DFT (r2SCAN) gives monoclinic AlCu (space group Cm) a nearest neighbours (Cu–Al) of 2.53 Å.

DFT (r2SCAN) gives orthorhombic Al₂Mn (space group Cmcm) a nearest neighbours (Al–Al) of 2.63 Å and a nearest neighbours (Mn–Al) of 2.66 Å.

DFT (r2SCAN) predicts that tetragonal Ga₂Pd₅Ca₃ (space group P4/mbm) has a nearest neighbours (Pd–Ga) of 2.53 Å, a nearest neighbours (Ca–Ga) of 2.90 Å and a nearest neighbours (Ca–Pd) of 3.01 Å.

r²SCAN+rVV10 predicts that C10H21Br2N3 (space group P21) has a nearest neighbours (H–N) of 1.05 Å, a nearest neighbours (C–H) of 1.08 Å, a nearest neighbours (C–N) of 1.33 Å, a nearest neighbours (C–C) of 1.36 Å and a nearest neighbours (H–Br) of 2.20 Å.

DFT (r2SCAN) gives orthorhombic IrMn₅ (space group Amm2) a nearest neighbours (Mn–Mn) of 2.56 Å and a nearest neighbours (Mn–Ir) of 2.66 Å.

DFT (r2SCAN) predicts that V3Mn2 (space group P4/mmm) has a nearest neighbours (V–Mn) of 2.55 Å and a nearest neighbours (V–V) of 2.58 Å.

r²SCAN+rVV10 gives orthorhombic TlCsHI₃ (space group Cmcm) a nearest neighbours (H–I) of 1.92 Å, a nearest neighbours (Tl–I) of 3.32 Å and a nearest neighbours (Cs–I) of 3.67 Å.

DFT (r2SCAN) gives tetragonal Os₂DySi₂ (space group I4/mmm) a nearest neighbours (Os–Si) of 2.38 Å and a nearest neighbours (Dy–Os) of 3.18 Å.